Calculated properties

the reaction H2* → 2 H* on Rh(111) precovered with 1.3 acac per nm², 1.57 nm² cell, acac: acetylacetonate by optB88-vdW//rev-vdW-DF2 (remark: not checked against measurements; it may split as it lands) -> reaction energy with each species adsorbed separately -0.52 eV
amorphous InGaZnO_x (In/Ga/Zn molar ratio 1/1/2), O atom (bonded to 2 In and 2 Zn; 3.20 Å from the defect) at interstitial H (charge +1; as a hydroxyl; nearest metals Zn at 2.5 Å, Zn at 2.6 Å, Zn at 2.6 Å, Zn at 2.9 Å and Zn at 3.0 Å) by LAK on r2SCAN geometries (remark: such values missed their lab check; a learned potential made the glass; includes a lasting rearrangement of the glass) -> ¹⁷O quadrupole coupling C_Q (eQV_zz/h) 2.08 MHz